ScVO3 in Pnma was studied in r2SCAN+U, where its 11 component of the elastic stiffness tensor in Voigt notation equals 457 GPa, its 12 component of the elastic stiffness tensor in Voigt notation equals 134 GPa, its 13 component of the elastic stiffness tensor in Voigt notation equals 150 GPa, its 22 component of the elastic stiffness tensor in Voigt notation equals 233 GPa, its 23 component of the elastic stiffness tensor in Voigt notation equals 145 GPa and its 33 component of the elastic stiffness tensor in Voigt notation equals 340 GPa.
Within r2SCAN meta-GGA, monoclinic Sc5Mn in C2/m, monoclinic is found to have a 44 component of the elastic stiffness tensor in Voigt notation of 46.2 GPa, a 55 component of the elastic stiffness tensor in Voigt notation of 35.1 GPa, a 66 component of the elastic stiffness tensor in Voigt notation of 45.0 GPa, a 15 component of the elastic stiffness tensor in Voigt notation of -11.9 GPa, a 25 component of the elastic stiffness tensor in Voigt notation of -4.2 GPa and a 35 component of the elastic stiffness tensor in Voigt notation of 16.5 GPa.